Calculated properties

At the DFT (r2SCAN) level, lanarkite-type dilead molybdate shows a lowest optical phonon at the zone centre (negative if imaginary) of 35.05 cm⁻¹, a mean electronic relative permittivity of 4.387 and a long-wavelength refractive index (mean over directions) of 2.095. Measurements on it find a refractive index of 2.18 (single crystal, at 633 nm).
At the CHGNet 0.3.0 (machine-learned potential) level, TiBiFe2O6 [R3] shows a lowest optical phonon at the zone centre (negative if imaginary) of 86.45 cm⁻¹.
At the PET-MAD-S 1.6 (machine-learned potential) level, CdMgPF [P-6m2] shows a lowest optical phonon at the zone centre (negative if imaginary) of -199.5 cm⁻¹.
At the DFT (PBE) level, Ag<sub>2</sub>Al<sub>3</sub> intermetallic [P-3m1] shows a lowest optical phonon at the zone centre (negative if imaginary) of 59.27 cm⁻¹.